DFT results

Within r²SCAN, SnPb3S4 [C2/c, monoclinic] is found to have an enthalpy of formation of -0.60 eV atom⁻¹. Within LDA, high-temperature tetragonal NiLa2O4 (remark: doubtful: it includes the strain energy of another functional's geometry) is found to have an enthalpy of formation of -2.98 eV atom⁻¹. Sc4NO3 [Pm-3m, cubic] was studied in HSE06, where its enthalpy of formation equals -2.79 eV atom⁻¹. AgPtLa2Mg4 [Amm2, orthorhombic] was studied in AM05, where its enthalpy of formation equals -0.42 eV atom⁻¹.